Calculated properties

crystal, space group, case, functional, remark, result, observed
Ti2TeSe6, "C2/m, No. 12", "sheet, 2 layers", r2SCAN+D3(BJ)+SOC, -, calculated direct band gap 0.265 eV, -
Ba2AuCu, "Amm2, No. 38", -, PET-OMAD-S (machine-learned potential), -, V/N 31.0 Å³/atom, -
kotulskite (PdTe), -, "(11-20) facet, 12.5 Å film", r2SCAN+rVV10, -, calculated VBM–CBM gap 0.00 eV, "bulk PdTe (NiAs type, P63/mmc): band gap 0 eV (a metal, no gap)"
Mg6SeS5, "Pm, No. 6", -, PET-OMAD-S+D3(BJ) (machine-learned potential), -, V/N 22.4 Å³/atom, -
CrP, "P-6m2, No. 187", "S-for-P substitution (S_P), 25% S", PBEsol+DMFT, -, largest long-lived d-shell local moment in the paramagnetic state 0.207 μ_B; maximum short-time (τ = 0) d-shell moment 1.927 μ_B, -
Mg2HfZn3, "P4/mmm, No. 123", "(110) facet, 8.9 Å film", PBEsol, -, density of states N(E) averaged over approximately EF ± 0.2 eV 0.483 states/eV per atom, -
TiV3C2P2, P3m1, -, PET-MAD-S 1.6 (machine-learned potential), -, Voigt–Reuss–Hill shear modulus 146.4 GPa; Young's modulus E in the Hill approximation 356.5 GPa; stiffness matrix element C11 351.4 GPa; stiffness matrix element C12 117.6 GPa; stiffness matrix element C13 139.4 GPa; stiffness matrix element C33 409.0 GPa, -
Ti2IrGe2, "C2/m, No. 12", -, PBEsol, -, density of states N(E) averaged over approximately EF ± 0.2 eV 0.650 states/eV per atom, -
ScNbO4, "I41/a, No. 88", -, PBEsol, -, conduction-band effective mass 1.74 m_e, -
KNaTa2O6, Amm2, "neutral O vacancy (2-fold site), 40-atom cell, from the pure elements", MACE-MPA-0 (machine-learned potential), -, E_f 5.12 eV, -
MgLa3Al2, "P-3m1, No. 164", "Sr-for-La substitution (Sr_La) (next to 4 Al and 4 Mg), 1 in 18", PBEsol, -, energy of substitution 0.47 eV, -
Mg2In9Sn, "P4/mmm, No. 123", "neutral In vacancy (V_In) (site 2 of 4), 24-atom cell", HSE06, -, density of states N(E) averaged over approximately EF ± 0.4 eV 0.394 states/eV per atom, -
Cu2MoCl6, "R-3, No. 148", "sheet, 1 layer", MS-B86bl, -, magnetization M 0.22 μB per atom, -
Ag4Cu, "C2/c, No. 15", "(001) facet, 4.6 Å film", r2SCAN+rVV10, doubtful, density of states N(E) averaged over approximately EF ± 0.2 eV 0.255 states/eV per atom, -
cubic double perovskite Sr2AlTaO6, -, "Hf-for-Sr substitution (Hf_Sr), 1 in 8", GW (G0W0@HSE06), -, calculated max. energy gap near EF 3.231 eV; calculated energy gap between occupied and unoccupied states 2.564 eV, -
Ag2O3, "Fdd2, No. 43", "(110) facet, 12.1 Å film", r2SCAN, -, E_vac − E_CBM 6.13 eV, -